[r²SCAN] As2LaRh5Sr (P4/mmm): volume = 18 A^3/atom
[r2SCAN+rVV10] AuRbS (Cmcm): hull distance = 0.0 meV per atom, cohesive energy = 3.43 eV per atom, D_calc = 6.05 g/cm^3, E_form (SOC) = -0.841 eV per atom
[r²SCAN] La12Co6Sb (Im-3): μ_0M = 0.012 T, P(E_F) = -1 %
[r²SCAN] B4Os3Sc (Cmcm) (remark: metallic, and in good metals electrons carry most of the heat): B/G = 1.65, longitudinal wave speed c_L = 6.58 km/s, transverse speed of sound = 3.81 km/s, mean acoustic wave velocity = 4.23 km/s, Θ_D = 572 K, κ_L,min = 1.6 W/(m K)
[r²SCAN] LaMg4Sn2 (P4_2/mnm): 5d-projected local density of states at the Fermi level per eV per lanthanum atom = 0.80, 4f-projected local density of states at the Fermi level per eV per lanthanum atom = 0.094, 5s-projected local density of states at the Fermi level per eV per tin atom = 0.021, 5p-projected local density of states at the Fermi level per eV per tin atom = 0.16
[r²SCAN] AlGa2Ti2 (Cmc2_1): ε_2 at 0.5 eV excluding the intraband (Drude) term = 68, ε_2 at 0.75 eV excluding the intraband (Drude) term = 47, ε_2 at 1 eV excluding the intraband (Drude) term = 36, ε_2 at 1.25 eV excluding the intraband (Drude) term = 32, ε_2 at 1.5 eV excluding the intraband (Drude) term = 27, ε_2 at 2 eV excluding the intraband (Drude) term = 19
[r2SCAN shifted to the HSE06 gap] Ca3MgNb2O9 (P21/c): static refractive index n(0) = 2.05, electronic dielectric constant = 4.20, index of refraction n for 589 nm light = 2.10, Δn (long-wavelength limit) = 0.030, optical birefringence at 589 nm = 0.032, ν_d = 29
[r²SCAN] Am4CuPd3 (Pmm2): mean Am Bader volume = 24.1 Å^3, mean Pd Bader volume = 24.4 Å^3, mean Cu Bader volume = 20.4 Å^3
[r²SCAN] Ba2Mg3Zn6 (Cmmm): volume = 25 A^3/atom
[r²SCAN] TiAuSn (P63mc): ρ × λ (worst axis) = 89.6 ×10⁻¹⁶ Ω m²
[r²SCAN] Pd5ScZr4 (P4/mmm): number of electrons in occupied 3d states per Sc atom = 1.7, scandium 3d band centre (filled states only, Fermi level at zero) = -2.50 eV, number of electrons in occupied 4d states per Zr atom = 2.9, zirconium 4d band centre (filled states only, Fermi level at zero) = -2.36 eV, number of electrons in occupied 4d states per Pd atom = 9.2, palladium 4d band centre (filled states only, Fermi level at zero) = -3.80 eV
[r2SCAN+U] Bi2NiO8Sb (Cmmm): number of electrons in occupied 6s states per Bi atom = 1.2, bismuth 6s band centre (filled states only, Fermi level at zero) = -10.02 eV, number of electrons in occupied 6p states per Bi atom = 1.1, bismuth 6p band centre (filled states only, Fermi level at zero) = -5.72 eV, number of electrons in occupied 3d states per Ni atom = 8.2, nickel 3d band centre (filled states only, Fermi level at zero) = -3.79 eV
[r²SCAN] In5NiZr2 (P4_2/mnm): number of electrons in occupied 4d states per Zr atom = 3.1, zirconium 4d band centre (filled states only, Fermi level at zero) = -1.88 eV, number of electrons in occupied 3d states per Ni atom = 8.9, nickel 3d band centre (filled states only, Fermi level at zero) = -2.09 eV, number of electrons in occupied 5s states per In atom = 1.1, indium 5s band centre (filled states only, Fermi level at zero) = -6.03 eV
[r2SCAN shifted to the HSE06 gap] FO7Ta3 (Cmmm): refractive index n_a at 589 nm = 2.13, refractive index along the b axis at 589 nm = 2.31, refractive index along the c axis at 589 nm = 2.27
[r2SCAN + SOC] F6GaInPb (P312): bandgap (r2SCAN, SOC included) = 3.21 eV
[r²SCAN] HgNpO6Pb2 (R3): hull distance = 65 meV per atom, cohesive energy = 4.52 eV per atom, D_calc = 9.99 g/cm^3, E_form (SOC) = -1.732 eV per atom